Computed values

Crystal & Symmetry & Case & Functional & Calculated band gap [eV] \\
\hline
monoclinic CsTaAs₂O₈ & #12 & - & DFT-HSE06 & 5.05 \\
Cd2Zn3Se5 & I-4m2 & +3.6% biaxial strain in the (001) plane & RS-DDH & 1.71 \\